Calculated properties

| Formula | Symmetry | Case | Method | Largest atomic magnetic moment from PBEsol+U+V [μB] |
|---|---|---|---|---|
| Sr2V3O9 | Cc | element: V | PBEsol+U+V (U and V by linear response) | 0.73 |
| iron titanium oxide Fe₇Ti₅O₁₈ | P1 | element: Fe | PBEsol+U+V (U and V by linear response) | 3.90 |
| VCrLaCaO₆ | Pc | element: V | PBEsol+U+V (U and V by linear response) | 2.40 |
| alpha-Cu3V2O8 | P-1 | element: Cu | PBEsol+U+V (U and V by linear response) | 0.75 |